tetragonal SrCaTi2O6 (I-42m, tetragonal); MS2 (remark: doubtful); electron effective mass: 0.85 m_e
monoclinic Sr2MgB2O6 (C2/m, monoclinic), +0.75% (010) biaxial strain; WC; electron effective mass: 0.46 m_e
monoclinic GaAl7As4Sb4 (Cm, monoclinic), +3% biaxial strain parallel to (100), zero out-of-plane strain; MS2; electron effective mass: 0.13 m_e
tetragonal Sr3Hf2O7 (I4/mmm, tetragonal), in the Sr3Ti2O7 lattice; RPBE; electron effective mass: 0.45 m_e
hexagonal CsLiSe2 (P6_3/mmc, hexagonal); DFT (LDA); electron effective mass: 0.51 m_e
orthorhombic Zn5S3SeTe (Imm2, orthorhombic); DFT-PBEsol; electron effective mass: 0.13 m_e
cubic lead hafnate (Pm-3m, cubic); DFT (LDA); electron effective mass: 0.26 m_e
WMoS4, free-standing 2D crystal, uniaxial ΔL/L_0 = +2% along the in-plane direction orthogonal to a shortest lattice vector; DFT-r2SCAN; electron effective mass: 0.35 m_e
magnesium oxide (MgO), -0.8% (001) biaxial strain; DFT-r2SCAN; electron effective mass: 0.35 m_e
trigonal MgZn3O4 (P3m1, trigonal), at a pressure of 6 GPa; DFT-PBEsol; electron effective mass: 0.22 m_e
Sc5BN6 (P3m1); DFT (LDA); electron effective mass: 0.39 m_e
stephanite (Ag5SbS4), -2% (010) biaxial strain; DFT-PBEsol; electron effective mass: 0.47 m_e
rhombohedral InAl3P2As2 (R3m, rhombohedral); DFT-r2SCAN; electron effective mass: 0.34 m_e
Pb3ZrTi2O9 (Pmm2), +3% biaxial strain in the (010) plane; vdW-DF-C09 (remark: doubtful); electron effective mass: 1.01 m_e
hexagonal CsSr2AsI2 (P-6m2, hexagonal); DFT-PBEsol; electron effective mass: 0.26 m_e
monoclinic Li2YBiS4 (C2/m, monoclinic); revPBE; electron effective mass: 0.42 m_e